| Formula | Space group | Case | Functional | Remark | Result |
|---|---|---|---|---|---|
| the reaction CH2C(O)CHC(CH2)O* → CH2CCHC(CH2)O* + O* on Sc/Si-terminated ScSi(010) (axes c < a < b) | - | - | harmonic transition-state theory on optB88-vdW//rev-vdW-DF2 | the same calculation in rev-vdW-DF2 missed its lab check on barriers; the program warned about an electronic state | log10(k<sub>rev</sub>/s⁻¹) at 300 °C, per site at unit coverages -1.7 |
| oxygen vacancy near the a-ZrO<sub>2</sub>/a-Al<sub>2</sub>O<sub>3</sub> interface | - | 0.9 Å into the amorphous Al2O3 from interface 1, total charge +1, reaction: H in the O vacancy → the vacancy + H on a nearby anion | HISS | one path at one site in one model; the products have a lower arrangement; not checked against measurements | reverse activation energy 0.71 eV; reaction energy 2.60 eV |
| a-In–Ga–Zn–O with cation ratio In:Ga:Zn = 5:1:6 | - | O atom (bonded to 2 In and 1 Zn; 2.64 Å from the defect) at an O vacancy (charge 0; the missing O was bonded to 2 In and 2 Zn; nearest metals In at 1.6 Å, Zn at 1.8 Å, Zn at 2.1 Å, In at 2.3 Å and Ga at 3.7 Å) | r2SCAN | such values missed their lab check; a learned potential made the glass | C_Q(¹⁷O) 5.42 MHz; η<sub>Q</sub> 0.56 |
| amorphous In-Zn oxide (In:Zn = 1:3) | - | In atom (bonded to 5 O; to 6 O without the defect; 3.98 Å from the defect) at interstitial H (charge +1; as a hydroxyl; nearest metals Zn at 2.4 Å, Zn at 2.5 Å, Zn at 2.5 Å, Zn at 2.5 Å and In at 2.6 Å) | r2SCAN | such values missed their lab check, which had only other elements; a learned potential made the glass | ¹¹⁵In nuclear quadrupole coupling constant (C_Q) 273 MHz; η<sub>Q</sub> 0.41 |
| amorphous In-Zn-O with In:Zn = 1:1 | - | In atom (bonded to 5 O; 3.06 Å from the defect) at an O vacancy holding one H (charge -1; as H on metal; the missing O was bonded to 2 In and 1 Zn; nearest metals In at 1.9 Å, Zn at 2.1 Å, In at 2.2 Å, In at 3.2 Å and Zn at 3.6 Å) | r2SCAN | not checked against measurements; a learned potential made the glass; the structure isn't a minimum in HSE06; it may ionize in a larger cell; metals trap two of the electrons, and in HSE06 such forms are almost never as stable as charge +1; without the cell's charged background, about 0.2 eV higher per unit of positive charge; with the core hole its sign may differ | initial-state ΔBE(In 1s) vs. the In mean in the defect-free film -0.05 eV; initial-state In 1s core-level shift (CLS) from the same atom's binding energy in the pristine structure 0.13 eV |
| pristine W(110) | - | reaction BuCHCH2 → C6H11* + H* (by C-H scission; BuCHCH2 = 1-hexene), A = 1.13 nm², P = 10 Pa | transition-state theory on optB88-vdW//r2SCAN+rVV10 | r2SCAN+rVV10 missed its lab check on sticking probabilities; assumes that the H is carried off | log10 of net reaction events per site per second at 150 °C, disregarding competing reactions 4.4; log10 of net reaction events per site per second at 250 °C, disregarding competing reactions 4.4; log10 of net reaction events per site per second at 350 °C, disregarding competing reactions 4.4; log10 of net reaction events per site per second at 450 °C, disregarding competing reactions 4.3 |
| one Zn interstitial in hydrogenated amorphous silicon carbide, a-SiC:H, at 42% H | - | charge state q = 0, arithmetic mean over cells | r2SCAN | not checked against measurements; the glass is a bond-switching model | energy barrier to migrate 10 Å from the most stable site 2.26 eV |
| InGaZnO<sub>4</sub> quenched into the amorphous state at 3 K ps⁻¹ | - | In atom (bonded to 6 O at 2.07 to 2.38 Å), quenched, defect-free, sample ID 3 | LAK on r2SCAN geometries | such values missed their lab check, which had only other elements; a learned potential made the glass | ¹¹⁵In nuclear quadrupole coupling constant (C_Q) -97 MHz |
| amorphous Al2O3 with 7.2 OH per nm² | - | tetrakis(dimethylamido)hafnium adsorbed on a full inhibitor layer of ethanol (bound by EtOH + OH* → C2H5O* + H2O; 5.4 per nm²), less one molecule per cell,, 1.11 nm² cell | transition-state theory on HSE06-D3(BJ)//r2SCAN+rVV10 | not checked against measurements; one patch of a glass that a learned potential made; the slab has a lower form; with estimated vibrations | Arrhenius E<sub>a</sub> for molecular desorption at 250 °C 0.83 eV; log10 k<sub>des</sub> (k<sub>des</sub> in s⁻¹) for desorption of the intact molecule at 150 °C 9.2; log10 k<sub>des</sub> (k<sub>des</sub> in s⁻¹) for desorption of the intact molecule at 250 °C 11.1; log10 k<sub>des</sub> (k<sub>des</sub> in s⁻¹) for desorption of the intact molecule at 350 °C 12.4 |
| SiH<sub>3</sub>SiH* on Si-terminated t-MoSi<sub>2</sub>(112) | - | - | rev-vdW-DF2 | - | shortest Si_ads–Si_surf distance 2.28 Å; nearest surface Mo distance from adsorbate Si 2.63 Å; maximum Si–H bond distance in the adsorbate 1.50 Å; intramolecular Si–Si bond length of the adsorbed species 2.34 Å |
| wurtzite-type AlN with gadolinium substituted on 33.3% of the cation sites | - | (0001) layer, -1% biaxial strain, one quasi-random Al<sub>32</sub>Gd<sub>16</sub>N<sub>48</sub> structure, lowest polarization-inversion path found with no constraint on the path, 48 formula units | HSE06 on r2SCAN+rVV10 geometries | not checked against measurements | switching barrier E<sub>b</sub> 17.9 meV per formula unit |
| an O vacancy near the interface of HfO2/SiO2 on Si(001) | - | 2.6 Å into the amorphous SiO2 from interface 4, the lower (001) face of Si against SiO2, at a site bonded to 2 Si | HSE06 | one site in one model; this method missed its lab check | isotropic part of the 29Si hyperfine tensor at the atom with the largest spin, charge state +1 -1281.1 MHz |
| wurtzite-type AlN with indium substituted on 33.3% of the cation sites | - | (0001) epitaxial film, 0% biaxial strain, alloy modeled by one Al<sub>32</sub>In<sub>16</sub>N<sub>48</sub> SQS | r2SCAN+rVV10 | - | average volume per cation 23.78 Å³; c/a ratio 1.612; average internal structural parameter u 0.3797; (σ<sub>xx</sub> + σ<sub>yy</sub>)/2 with z along the plane normal, tensile positive 0.0 GPa |
| Al | Fm-3m, cubic | (111) cleavage with H occupying interstitial sites on the fracture plane, Γ_H = 14.52 nm⁻² (1 per primitive 2D cell), cell charge q = 0, cleaved between atomic planes spaced by 2.30 Å | RPBE on rescaled r2SCAN geometries | not checked against measurements; the guests by themselves already part the crystal | relaxed work of separation W<sub>sep</sub> (both surfaces combined) 0.839 J m⁻² |
| reaction HI* → H* + I* on Al-terminated θ-CuAl2(001) precovered with 10.9 F per nm² | - | simulation cell of 1.46 nm² in the surface plane | r2SCAN+rVV10//rev-vdW-DF2 | the same calculation in rev-vdW-DF2 missed its lab check on clean surfaces' barriers; the layer has a lower arrangement that the search missed; the surface itself rearranges; counts from the reactant's rearranged layer; the top may be too high, as its layer is in a higher form than the reactant's; the search may have missed a lower arrangement of the layer; may include a further rebuilding of the surface; any barrier to entering the layer is left out; only an estimate, as no saddle converged; the top lies below the separated reactants or products | transition-state energy relative to the gas-phase reactant -0.30 eV |
| copper (111) (clean starting surface, added fluorine coverage 1.5 nm⁻²) | - | recoil ejection of Cu from the surface, kick along the outward normal to the Cu atom, which has 9 Cu-Cu and 1 Cu-F bonds to the surface and lies 1.40 Å below the highest atom, 0.66 nm² cell at 0 K, one trajectory after a recoil of 5.706 eV | r2SCAN molecular dynamics | may be off, as the trajectory didn't conserve energy well | potential energy gain after 13.99 fs 0.54 eV; potential energy gain after 25.69 fs 0.88 eV; potential energy gain after 40.74 fs 1.58 eV; potential energy gain after 57.29 fs 2.69 eV; potential energy gain after 76.2 fs 3.48 eV; potential energy gain after 95.81 fs 4.02 eV |